According to DFT-PBE, rhombohedral Fe3Bi3S8 (No. 166) has a net magnetization of 0.92 μB/atom.
According to rev-vdW-DF2, the (11-20) face of hexagonal NbTiN2 (No. 187) (film thickness 8.9 Å) has an electron work function of 4.17 eV.
At the DFT-PBE level, the (010) face of orthorhombic W2Nb (No. 69) (film thickness 4.5 Å) shows an electron work function of 4.54 eV.
According to HSEsol, MgZnIn4O8 (F-43m) (remark: doubtful: it includes the strain energy of another functional's geometry) has an E_mix (ref. MgIn2O4 and ZnIn2O4, both Fd-3m) of -0.864 meV per atom.
According to PW91, the (11-20) surface of delafossite CuRhO2 (R-3m) (7.7 Å film) (remark: doubtful: it includes the strain energy of another functional's geometry) has a surface energy of 1.41 J/m^2.
According to PBE+D2, monoclinic MoSTe (No. 8) (remark: doubtful: it includes the strain energy of another functional's geometry) has an enthalpy of formation of -0.54 eV per atom.
At the WC level, cubic ordered Zn0.75Cd0.25S (No. 215) (remark: doubtful: it includes the strain energy of another functional's geometry) shows an E_mix (ref. CdS and ZnS, both F-43m) of 14.85 meV per atom.
At the DFT-r2SCAN level, the (001) face of tetragonal TaSi2 (No. 139) (film thickness 8.2 Å) shows a density of states N(E) averaged over approximately EF ± 0.2 eV of 0.361 states/eV per atom.
According to HSE06@PBE, monoclinic Sr2CN2Cl2 (No. 12) has a theoretical minimum direct energy gap of 5.991 eV.
According to PBE+D3(BJ), the In_{Ga}^{0} defect in triclinic ordered In0.75Ga0.25P (No. 1) (32-atom supercell, elemental reference states) (remark: doubtful: it includes the strain energy of another functional's geometry) has a ΔEf of 0.35 eV.
At the DFT-PBEsol level, the (11-20) surface of Ge5Si2C (P3m1) (9.4 Å film) shows a nearest-neighbor distance averaged over all atoms of 2.232 angstrom, a film thickness measured between the outermost atomic centers of 8.879 angstrom and a shortest interatomic distance of 1.830 angstrom.
At the DFT (LDA) level, a free-standing 2D crystal of monoclinic ordered BiSbSe0.5S0.5Te2 (No. 8) (1 ML) shows a theoretical minimum direct energy gap of 0.978 eV.
According to DFT-PBEsol, rutile-type MoO2 has a density of states N(E) averaged over approximately EF ± 0.2 eV of 0.315 states/eV per atom.
According to DFT-PBEsol, CsAsSe2 (P21/c) has a theoretical widest gap in the density of states around EF of 1.443 eV and a theoretical HOMO-LUMO gap of 1.443 eV.
At the PBEsol+D3 level, orthorhombic ordered Mg0.25Zn0.75O (No. 38) (remark: doubtful: it includes the strain energy of another functional's geometry) shows an enthalpy of formation of -1.79 eV per atom.
At the DFT-PBE level, the (001) face of rock-salt LaSe (film thickness 15.3 Å) shows an electron work function of 2.49 eV.